formula  space group  case  method  remark  result
TiO(OH) + OH dissociation channel of the isolated TiO(OH)2 molecule  -  -  B2GP-PLYP-D3(BJ)//ωB97X-D3(BJ)  not checked against measurements  bond dissociation energy at 0 K 5.41 eV
aqueous conversion of [WO2(C3H2O4)(OH)(H2O)]⁻ (octahedral, singlet, ligand bound by 2 carboxyl O) to [WO2(C3H3O4)(OH)2(H2O)]⁻ (octahedral, singlet, ligand bound by 1 carboxyl O, protonated at carboxyl O)  -  balanced by liquid water; ligand, in any protonation state: malonate  ωB97M-V/SMD//B3LYP-D4 with 12 explicit outer waters and a learned potential's vibrations  not checked against measurements; unsure by about 10 kJ/mol  standard free energy change ΔG° at 25 °C 24.0 kJ/mol
C  Fd-3m  S on C's site  DD-RSH-CAM  -  (+2/+1) double donor level above the valence band 2.73 eV; (+2/+1) double donor level below the conduction band 2.82 eV; (+1/0) donor level above the valence band 3.79 eV; (+1/0) donor level below the conduction band 1.77 eV; (0/−1) acceptor level above the valence band 5.26 eV; (0/−1) acceptor level below the conduction band 0.30 eV
the aqueous cleavage of the Si-O bond of SiH3-OSiH3 (a cluster model of hydrogen silsesquioxane) by HF with H3O⁺  -  3 further explicit waters, etchant at 1 mol/L, its parts already together, associative path  LC-ωPBE-D3(BJ)/SMD//B3LYP-D4  this method missed its lab check; in ωB97M-V/SMD it lies below a neighboring minimum, so is no barrier from that side  relative Gibbs free energy of TS1 (Si-F bond forming and 2 H transfers, 25 °C, separated reactants set to zero) 55.0 kJ/mol; Gibbs free energy of the second transition state (H transfer) relative to the separated reactants at 25 °C 50.0 kJ/mol
a free-standing (-201) film of 6 cation layers cut from β (C2/m) Ga2O3  -  indexed on a 12.2 × 3.0 × 5.8 Å cell, 2×1 cell, with 6 H2O taken up on each face per 45 Å² cell  r2SCAN on r2SCAN+rVV10 geometries  the same calculation in r2SCAN+rVV10 missed its lab check  surface energy (mean of both faces, relative to the crystal and free H2O at 0 K) -1.14 J/m^2; adsorption energy per H2O relative to the bare film (negative if favorable) -1.036 eV
Mg-doped wurtzite ZnO with Mg on 58.3% of cation sites  -  relaxed lattice parameters and positions (zero stress), one Mg28Zn20O48 SQS, no configurational averaging  PBEsol  not checked against measurements  open-circuit longitudinal sound velocity along the c axis 7.03 km/s
the aqueous cleavage of the Y-O bond of Y(OH)2(H2O)-OSi(OH)3 (a cluster model of a silicate of Y) by acid hydrolysis with H3O⁺  -  3 further explicit waters, etchant at 1 mol/L, hydrolysis  ωB97M-V/C-PCM//B3LYP-D4  this method missed its lab check; includes the metal's uptake of water; the metal may hold too few waters; forms with a further bridge, which can be much lower, were left out  complexation free energy at 25 °C (reactant complex minus separated reactants) -134.0 kJ/mol; Gibbs free energy of activation for Y–O bond cleavage at 25 °C relative to the separated reactants -88.4 kJ/mol; ΔG(separated reactants → product complex) at 25 °C -89.4 kJ/mol
N dangling bond (backed by three Ga) with added H near the interface of SiO2 on the polar faces of Al0.25Ga0.75N  -  1.1 Å deep in Al0.25Ga0.75N, interface 2, N-face (000-1) Al0.25Ga0.75N/SiO2  HSE06  one site in one model; a lower structure may be missing; not checked against measurements  detachment energy of hydrogen as a free atom, with the charge state staying at 0 4.64 eV; energy gain on capture of a neutral H atom from vacuum (Fermi level at the centre of the Al0.25Ga0.75N gap, positive if exothermic) 4.64 eV; H removal energy referenced to the free atom at E_F = E_v + E_g of Al0.25Ga0.75N (positive if bound) 2.91 eV
dissociation of adsorbed NHN into adsorbed NH and N on Mo(110)  -  -  harmonic transition-state theory on optB88-vdW//rev-vdW-DF2  the same calculation in rev-vdW-DF2 missed its lab check on barriers  log10 of the forward rate coefficient in s⁻¹ at 200 °C 10.5; log10 of the forward rate coefficient in s⁻¹ at 300 °C 11.0; log10 of the forward rate coefficient in s⁻¹ at 400 °C 11.4; log10 k_b (s⁻¹ per site, unit coverages) at 300 °C -8.8
near-interface O vacancy in Al2O3/GaN(0001)  -  3.2 Å deep in a-Al2O3 on N-face GaN (000-1), interface 2, 3 Al neighbours  HISS  one site in one model; the glass itself may hold the carrier; includes a wider rearrangement of the stack; not converged with the cell's size; a lower structure may be missing; the same calculation in HSE06 missed its lab check  thermodynamic charge-state transition energy (+2/+1) from the valence band top of GaN 3.30 eV
C2H4 adsorbed on amorphous SiO2 with 4.1 OH per nm²  -  coverage 0.69 per nm², reacted: 1 of its C on 1 Si, 1 of its C on 1 O, inserted into a surface bond, and in the surface 1 Si-O bond opened  RPBE-D3//r2SCAN+rVV10  the same calculation in r2SCAN+rVV10 missed its lab check; one small patch, and a learned potential made the glass; the surface is metastable, as it has a lower form; other products may be lower  energy change on reactive adsorption of the gas-phase molecule (negative if exothermic) -0.50 eV
clean (111) surface of copper  -  reaction [C5H7O2]* + Hf(NMe2)4 → NMe2* + [C5H7O2]Hf(NMe2)3* (Hf(NMe2)4 = tetrakis(dimethylamido)hafnium) at a full inhibitor layer of acetylacetone (enol) (bound by Hacac → C5H7O2* + ½ H2; 2.7 per nm²), 10 Pa gas pressure, 1.48 nm² cell  transition-state theory on rev-vdW-DF2//r2SCAN+rVV10  not checked against measurements; a product has no bond to the surface, and might desorb; an unconfirmed saddle; includes a rearrangement of the surface; the product can fall back, so it assumes a further step that takes 1 s; with estimated vibrations  log10 of the net rate per site in s⁻¹ at 150 °C, ignoring competing reactions -2.7; log10 of the net rate per site in s⁻¹ at 250 °C, ignoring competing reactions -4.2; log10 of the net rate per site in s⁻¹ at 350 °C, ignoring competing reactions -6.4
Si(100)-(2×1), with one H on each dimer atom  -  reaction Si-H* + SiHCl3 → Si-SiHCl2* + HCl, 1.18 nm² cell  optB88-vdW//r2SCAN+rVV10  not checked against measurements  reaction energy to the adsorbed products, relative to the separated reactants 0.29 eV; E(separated products) − E(separated reactants) 0.46 eV; byproduct desorption energy, E_des 0.18 eV
amorphous In-Ga-Zn-O (In:Ga:Zn = 1:3:6)  -  O atom (bonded to 2 In and 2 Zn; 3.88 Å from the defect) at an O vacancy holding one H (charge +1; as H on metal; the missing O was bonded to 1 In and 2 Zn; nearest metals Zn at 1.9 Å, In at 2.1 Å, Zn at 2.4 Å, Zn at 3.0 Å and Zn at 3.0 Å)  LAK on r2SCAN geometries  such values missed their lab check; a learned potential made the glass; the sign means little, as η is near 1  ¹⁷O NMR quadrupolar coupling parameter C_Q 2.05 MHz
Rh  Fm-3m, #225  Ta_Rh at the 1/2⟨110⟩ edge dislocation, b = 1/2⟨110⟩, line direction ⟨112⟩, slip plane (111), defect spacing of 9.3 Å along the line  PBEsol  -  shortest bond length of Ta at the dislocation core 2.63 Å; q_Löwdin(Ta) at the dislocation core 0.26 e; distance of the lowest-energy site from the dislocation core centre 4.3 Å; percentage excess in Voronoi volume at its preferred site in the pristine core 4.8 %
clean TiN(100)  -  reaction [C6H6N]* + Ru(EtCp)2 → EtCp* + [C6H6N]Ru(EtCp)* (Ru(EtCp)2 = bis(ethylcyclopentadienyl)ruthenium) at a full inhibitor layer of aniline (bound by aniline → C6H6N* + ½ H2; 4.5 per nm²), less one molecule per cell,, slab cell with a surface area of 1.78 nm²  optB88-vdW//r2SCAN+rVV10  not checked against measurements; a lower path may exist; from a constrained structure, not a true saddle; its electronic state is in doubt  activation energy from the adsorbed state 5.05 eV
gaseous C2F5  -  name: pentafluoroethyl radical  ωB97X-D3(BJ)  -  lowest Hirshfeld spin population (N_α − N_β) on one C atom 0.07; maximum Hirshfeld atomic spin population for C 0.66
gas-phase electron–OsO2Cl2 collision process yielding the OsOCl2⁺ fragment ion, a neutral O atom and 2 free electrons  -  -  r2SCAN-D4//ωB97X-D3(BJ)  not checked against measurements  thermochemical threshold at 0 K 13.97 eV
ZrSi  Cmcm  Zr on Si's site paired with one Si vacancy  r2SCAN  not checked against measurements  migration volume ΔV_m along [001] 4.6 Å³; ν* (Vineyard), ∥ c 26 THz; unstable-mode frequency (magnitude) at the saddle point for diffusion along [001] 1.9 THz
single Ru adatom on unpassivated W-terminated WC(0001)  -  before reaction with the surface  RPBE  the same calculation in r2SCAN+rVV10 missed its lab check  adsorption energy relative to the isolated gas-phase atom (positive = exothermic) 5.54 eV
gaseous NiCl2(PH3)  -  name: dichloro(phosphine)nickel  binary-encounter-Bethe (BEB) theory on Hartree-Fock orbitals with an ωB97M-V threshold  not checked against measurements; its ionization threshold is unsure; Hartree-Fock's electronic state may differ from DFT's  total cross section for ionization by electron impact at 10 eV 0.0106 Å²; total cross section for ionization by electron impact at 12 eV 0.265 Å²; total cross section for ionization by electron impact at 15 eV 1.92 Å²; total cross section for ionization by electron impact at 20 eV 5.01 Å²; total cross section for ionization by electron impact at 30 eV 9.23 Å²; total cross section for ionization by electron impact at 50 eV 12.7 Å²
InAs (F-43m) with Si replacing 1.56% of the In atoms (2.8×10²⁰ cm⁻³)  -  regular array of uncharged dopant atoms, r2SCAN+rVV10-optimized cell of the undoped host, spin-orbit effects omitted  TASK on r2SCAN geometries  not checked against measurements  ΔE_VBM (doped minus undoped, host cores aligned) -0.026 eV; unfolded weight at the valence band edge E_v 98 %; Si contribution to the valence band maximum 0.1 %; host-core-aligned shift of the conduction band minimum (CBM) with doping -0.078 eV; remaining spectral weight at the bottom of the conduction band 97 %; atom-projected weight of Si at the conduction band edge E_C 1.5 %
the gas-phase reaction CH3C(CH2)CCH → CH2CCCH + CH3  -  -  a collision-limit estimate on PBE0-D3(BJ) with Lindemann falloff  not checked against measurements  decadic logarithm of the maximum rate coefficient in s⁻¹ at 300 °C in 100 Pa of N2 -14.1
As on Ga's site with added H near the interface of Al2O3 on As-terminated In0.5Ga0.5As(001)  -  distance from interface 1 8.3 Å, within In0.5Ga0.5As, upper (001) face ending in As and adjoining Al2O3  r2SCAN  one site in one model; shallow levels aren't counted; the passivant doesn't stay bonded at the defect  sole stable charge state within the In0.5Ga0.5As band gap 1 e
O vacancy near the interface of SiO2 on polar GaN surfaces  -  Ga-face (0001) GaN/a-SiO2 interface 1, site 1.2 Å into the SiO2, bonded to 1 Ga + 1 Si  TASK  one site in one model; shallow levels aren't counted  most stable defect charge state with the Fermi energy at the valence-band maximum of GaN 2 e; charge state with the lowest formation energy for E_F at the CBM of GaN 0.00 e
ordered Mg0.5Cd0.5Ag  Fm-3m, #225  (111)-oriented single crystal, current direction [10-1], completely diffuse boundary scattering at the surfaces  r2SCAN + a Boltzmann size-effect model  not checked against measurements; its bulk resistivity comes from a calculation that missed its lab check  295 K resistivity of a square nanowire, 5 nm × 5 nm cross-section 25.3 μΩ·cm; 295 K resistivity of a square nanowire, 10 nm × 10 nm cross-section 14.7 μΩ·cm; 295 K resistivity of a square nanowire, 20 nm × 20 nm cross-section 9.37 μΩ·cm
gaseous Ru(C6H6)  -  -  PBE0-D3(BJ)//ωB97X-V  the singlet is spin-contaminated, so the true gap may be twice this  S–T gap (E_singlet − E_triplet) 33.7 kJ/mol
[Al(NO3)(H2O)5]²⁺ dissolved in water  -  octahedral, singlet, ligand bound by 1 O; ligand, in any protonation state: nitrate  B3LYP-D4/C-PCM with 12 explicit outer waters  -  mean length of the bonds between Al and ligand O 1.971 Å; mean Al–O(water) bond distance 1.896 Å; H-bond count with outer waters (solute as donor) 9; number of hydrogen bonds accepted from outer-sphere water molecules 1
GaP  -  Sn atom occupying a P lattice site (Sn_{P})  r2SCAN  -  Bader charge of the Sn atom in charge state +1 0.00 e; Bader charge of the Sn atom in charge state 0 -0.09 e; Bader charge of the Sn atom in charge state -1 -0.16 e
a-Al2O3 (7.2 OH/nm²)  -  reaction O-H* + MoO2Cl2 → O-MoO2Cl* + HCl at a full inhibitor layer of chlorotrimethylsilane (bound by SiMe3Cl + H* → SiC3H9* + HCl; 2.7 per nm²), slab cell with a surface area of 1.11 nm²  r2SCAN+rVV10  one patch of a glass that a learned potential made; the slab has a lower form  transition-state Bader charge of the reacting O atom -1.33 e; transition-state Bader charge of the reacting H atom 0.48 e; transition-state Bader charge of the reacting Mo atom 2.56 e; transition-state Bader charge of the reacting Cl atom -0.53 e
gas-phase electron–WO2I collision process yielding the WO2⁺ fragment ion, a neutral I atom and 2 free electrons  -  -  CCSD(T)//ωB97X-D3(BJ)  not checked against measurements; some of this molecule's thresholds have a large triples correction  thermochemical threshold at 0 K 12.04 eV
a shorted capacitor of polar (Pca21) ZrO2 (001) between N-ended TaN(111) electrodes  -  8 cation planes thick, rock-salt TaN strained to fit the film, abrupt single-domain model, polarization counted from cubic fluorite, polarity named as it started, at the interface that the polarization points toward  r2SCAN+rVV10  not checked against measurements; the film didn't stay uniform, so its phase and any polarization are only the starting ones; an electrode reconstructed; the film reconstructed here  interfacial Zr–Ta contact density (Zr in the film, Ta in the electrode) 25.0 per nm²; shortest Zr(film)–Ta(electrode) distance 3.01 Å; average contact length d_avg from zirconium in the film to tantalum in the electrode 3.55 Å